Computed values

compound & symmetry & system & measured & functional & remark & result \\
\hline
WReO6 & Fm-3m & Nb substituting for W, 1 in 4 & - & DFT (r2SCAN) & doubtful & density of electronic states g(E) within roughly 0.4 eV on either side of the Fermi level 0.137 states/eV per atom \\
gamma′-Cu$_{3}$Al & - & (100) facet, 6.3 Å thick film & - & DFT (LDA) & doubtful: it includes the strain energy of another functional's geometry & surface energy 1.68 J/m2 \\
TiWO5 & Pmn21 & (100) surface, 3.8 Å film & - & DFT (LDA) & - & ionisation energy 7.12 eV \\
ZrTiHf$_{4}$S$_{12}$ & - & freestanding sheet & - & DFT (r2SCAN) & - & CBM depth below vacuum 5.46 eV \\
Ru$_{3}$Al & Fm$\bar{3}$m, No. 225 & V$_\text{Ru}$[0] (next to 8 Ru), 32-atom simulation cell & - & DFT (r2SCAN) & - & density of electronic states g(E) within roughly 0.4 eV on either side of the Fermi level 1.099 states/eV per atom \\
PbCdSSe & R3m, No. 160 & (11$\bar{2}$0) facet, 4.1 Å thick film & - & DFT (PBEsol) & - & CBM depth below vacuum 3.34 eV \\
ordered In$_{0.5}$Al$_{0.5}$N & P3m1, No. 156 & - & In0.5Al0.5N (alloy, wurtzite, P63mc): optical gap 2.56 eV (film, sputtered on sapphire, degenerate n-type 10^20-10^21 cm-3, Burstein-Moss shifted) & DFT (PBE) & - & calculated width of the largest electronic gap close to E$_{F}$ 0.875 eV; calculated HOMO-LUMO energy gap ΔE$_{HL}$ 0.875 eV \\
ordered Hf$_{0.5}$Zr$_{0.5}$O$_{2}$ & P2$_{1}$/c, No. 14 & - & - & vdW-DF-cx & doubtful: it includes the strain energy of another functional's geometry & E$_{form}$ -3.63 eV/atom \\
Mo4W2C3Si3 & P321 & - & - & DFT (PBE) & doubtful: it includes the strain energy of another functional's geometry & E$_{form}$ -0.08 eV/atom \\
Al$_{4}$P$_{2}$S$_{3}$ & P$\bar{6}$m2, No. 187 & - & - & DFT (PBE) & - & G$_{Hill}$ 21.34 GPa; E$_{Hill}$ 58.77 GPa; C$_{11}$ 153.7 GPa; C$_{12}$ 79.52 GPa; C$_{13}$ 38.76 GPa; C$_{33}$ 115.5 GPa \\
RuNiSi2 & P21 & - & - & DFT (PBE) & - & bulk elastic modulus 210 GPa \\
Pt$_{2}$Ge$_{3}$ & Pnma, No. 62 & - & - & optB88-vdW & doubtful: it includes the strain energy of another functional's geometry & E$_{form}$ -0.32 eV/atom \\
ordered Na$_{0.5}$Li$_{0.5}$GaTe$_{2}$ & I$\bar{4}$, No. 82 & (100) facet, 6.8 Å thick film & - & HSE06@PBE & - & calculated direct band gap 2.073 eV \\
HfTiO4 & Pmc21 & - & - & DFT (r2SCAN) & - & lattice parameter a 3.865 Å; b lattice parameter 9.296 Å; c lattice constant 6.155 Å \\
InTe & R3m, No. 160 & freestanding sheet, 3-layer stack & - & SevenNet-l3i5+D3(BJ) (machine-learned potential) & - & cleavage energy 0.28 J/m2 \\
ordered Ga$_{0.375}$Al$_{0.625}$Sb$_{0.375}$As$_{0.625}$ & Cm, No. 8 & - & - & DFT (r2SCAN) & - & E$_{form}$ -0.41 eV/atom \\